| Compound | Symmetry | Theory | Remark | Formation energy per atom [eV/atom] |
|---|---|---|---|---|
| AlNi6Te2 | I4mm, tetragonal | MS-PBEl | doubtful: it includes the strain energy of another functional's geometry | -0.30 |